When C₆Br₄O₆Ru₂ (space group C2/m, No. 12) (at 8 GPa) is calculated with evGW0@r2SCAN, the calculated energy band gap is 4.55 eV.
We ran r2SCAN+rVV10 on ordered SrIn₁.₅Ga₀.₅O₄ (space group R3̄m, No. 166) and found that its average volume per atom is 14.3 A^3/atom.
We ran r2SCAN+D3(BJ) on VS₂H (space group R3m, No. 160) (in the unit cell of NbS₂H) and found that its second-order elastic constant C33 is 18.30 GPa and its Poisson's ratio (Voigt–Reuss–Hill average) is 0.164.
When C₆H₁₅N₃O₇ (space group P2₁, No. 4) (at 0.5 GPa) is calculated with HISS, the calculated minimum direct band gap is 6.254 eV.
We ran GGA-PBEsol on RuMo₂Ti₂ (space group I4/mmm, No. 139) and found that its density of states within about 0.2 eV of the Fermi energy is 0.481 states/eV per atom, its shear modulus (VRH average) is 111.0 GPa, its Hill Young's modulus E_H is 285.4 GPa, its second-order elastic constant C11 is 429.6 GPa, its second-order elastic constant C12 is 114.2 GPa and its second-order elastic constant C13 is 128.7 GPa.
When TaYO₄ (space group Cmc2₁, No. 36) is calculated with GGA-PBEsol, the wavenumber of the lowest-lying optical phonon at the Brillouin zone centre (negative if imaginary) is 70.22 cm⁻¹, the relative permittivity ε_r (electronic contribution, averaged over directions) is 4.874 and the orientationally averaged refractive index in the long-wavelength limit is 2.208.
Experiment gives AlSeCl (monoclinic, P21/m) at ambient pressure a density of 2.43 g/cm³. We ran HSE06+D3 on AlSeCl (space group Pmmn, No. 59) (at 2 GPa) and found that its a is 3.441 angstrom, its unit-cell parameter b is 5.090 angstrom, its lattice constant c is 7.014 angstrom, its density is 3.823 g/cm^3, its mean NN distance is 2.384 angstrom and its shortest Cl nearest-neighbour distance is 2.341 angstrom.
When Ni₂PtFe₃ (space group Cmmm, No. 65) is calculated with GGA-PBEsol, the density of states within about 0.2 eV of the Fermi energy is 0.625 states/eV per atom, the DOS spin polarization near E_F is -39.29 % and the largest single-site spin moment (m_max) is 2.696 Bohr magnetons.